Computed values

DFT-r2SCAN predicts that a tungsten dopant on a manganese site (next to 4 Co and 4 Mn) in intermetallic Mn₂CoAl (F4̄3m, cubic) (on 1 of 16 sublattice sites) has a lattice constant a of 5.944 Å, a mean distance from the doped site to its 8 nearest neighbours of 2.545 Å and a change in volume per atom of 1.916 %. HSE06+D3 predicts that In2SeS (Pmn21) has a lattice constant a of 3.948 Å, a lattice constant b of 16.93 Å, a lattice constant c of 6.837 Å, a density of 4.951 g/cm³, a mean distance to the nearest neighbour of 2.550 Å and a mean spacing of the layers of 8.467 Å. DFT-r2SCAN gives the indium gallium aluminum phosphide InGa₃Al₂P₆ (C222, orthorhombic) a lattice constant a of 5.545 Å, a lattice constant b of 16.59 Å and a lattice constant c of 5.531 Å. DFT-r2SCAN predicts that Cd5HgSe6 (Cm) has a lattice constant a of 16.05 Å, a lattice constant b of 4.347 Å and a lattice constant c of 10.34 Å. DFT-HSE06 predicts that a sheet of SiC has a lattice constant a of 3.074 Å and a height between the outermost atoms of 0.000 Å. DFT-r2SCAN predicts that O substituting for C (site 1 of 2) in Nb2VCN2 (Pm) (1 in 4) has a lattice constant a of 5.819 Å, a lattice constant b of 2.808 Å, a lattice constant c of 7.686 Å, a mean distance from the doped site to its 6 nearest neighbours of 2.211 Å and a change in volume per atom of -0.409 %. DFT-r2SCAN predicts that a nickel dopant on a silver site (site 1 of 2) in intermetallic PtAu₅Ag₄ (P4/mmm, tetragonal) (on 1 of 16 sublattice sites) has a lattice constant a of 2.870 Å, a lattice constant c of 20.59 Å, a mean distance from the doped site to its 12 nearest neighbours of 2.837 Å and a change in volume per atom of -0.986 %. r²SCAN+rVV10 predicts that As substituting for Bi in skippenite (Bi2Se2Te) (R-3m) (1 in 14) has a lattice constant a of 4.216 Å, a lattice constant c of 29.98 Å, a mean distance from the doped site to its 6 nearest neighbours of 2.909 Å and a change in volume per atom of -0.892 %. DFT-r2SCAN predicts that the yttrium aluminum nitride Y₃AlN (Pm3̄m, cubic) has a lattice constant a of 4.768 Å, a density of 4.712 g/cm³, a mean distance to the nearest neighbour of 2.582 Å and a mean distance from Y to its 2 nearest neighbours of 2.384 Å. DFT-r2SCAN gives Au substituting for Sn in hexagonal Mn3Sn (P63/mmc) (1 in 6) a lattice constant a of 5.758 Å, a lattice constant c of 4.619 Å, a mean distance from the doped site to its 12 nearest neighbours of 2.846 Å and a change in volume per atom of 0.122 %. r²SCAN+rVV10 predicts that Ge₂I₆Mg (P1̄, triclinic) has a lattice constant a of 4.198 Å, a lattice constant b of 8.467 Å and a lattice constant c of 9.436 Å. DFT-r2SCAN gives a selenium dopant on an oxygen site in infinite-layer CaCuO₂ (on 1 of 16 sublattice sites) a lattice constant a of 3.907 Å, a lattice constant c of 3.243 Å, a mean distance from the doped site to its 2 nearest neighbours of 2.179 Å and a change in volume per atom of 6.460 %. DFT-PBEsol gives Co2NiAl (R3m) a lattice constant a of 2.562 Å and a lattice constant c of 47.08 Å. DFT-r2SCAN predicts that the cesium chromium telluride CsCrTe₂ (R3m, rhombohedral) has a lattice constant a of 4.197 Å and a lattice constant c of 25.91 Å. DFT-r2SCAN predicts that a cadmium dopant on an indium site in L21 Au₂HfIn (on 1 of 8 sublattice sites) has a lattice constant a of 6.729 Å, a mean distance from the doped site to its 8 nearest neighbours of 2.897 Å and a change in volume per atom of -0.293 %. DFT-r2SCAN gives the rhodium silver silicide Rh₂AgSi (P4/mmm, tetragonal) a lattice constant a of 2.867 Å, a lattice constant c of 6.839 Å, a density of 10.10 g/cm³, a mean distance to the nearest neighbour of 2.557 Å and a shortest distance between two atoms of 2.453 Å. r²SCAN+rVV10 predicts that a chromium dopant on a manganese site in manganese platinum selenide MnPtSe₄ (C2/m, monoclinic) (on 1 of 6 sublattice sites) (remark: not the ground state; doubtful) has a lattice constant a of 12.67 Å. DFT-r2SCAN gives YHfNi (P4/nmm) a lattice constant a of 4.494 Å, a lattice constant c of 6.385 Å, a density of 8.398 g/cm³, a mean distance to the nearest neighbour of 2.612 Å and a shortest distance between two atoms of 2.570 Å. DFT-HSE06 predicts that the scandium indium chromium fluoride ScInCrF₆ (C2, monoclinic) has a lattice constant a of 5.847 Å, a lattice constant b of 9.513 Å, a lattice constant c of 5.975 Å, a density of 3.256 g/cm³, a mean distance to the nearest neighbour of 2.053 Å and a β of the conventional cell of 91.08 °. DFT-r2SCAN predicts that ordered CaIr₂Ga₁.₅Al₀.₅ (P4̄m2, tetragonal) has a lattice constant a of 4.211 Å and a lattice constant c of 10.21 Å. DFT-r2SCAN predicts that VMoO5 (Cm) has a lattice constant a of 9.372 Å, a lattice constant b of 3.723 Å, a lattice constant c of 6.383 Å, a density of 4.530 g/cm³, a mean distance to the nearest neighbour of 1.770 Å and a β of the conventional cell of 131.7 °. DFT-r2SCAN gives HfNiAl (P-62m) a lattice constant a of 6.835 Å and a lattice constant c of 3.417 Å. DFT-r2SCAN gives the palladium silver selenide Pd₅AgSe (P4/mmm, tetragonal) a lattice constant a of 4.002 Å and a lattice constant c of 7.080 Å. DFT-PBEsol gives Cl₂F₂KV (P4/mmm, tetragonal) a lattice constant a of 3.843 Å, a lattice constant c of 8.023 Å, a density of 2.788 g/cm³, a mean distance to the nearest neighbour of 2.278 Å and a mean distance from F to its 2 nearest neighbours of 1.922 Å.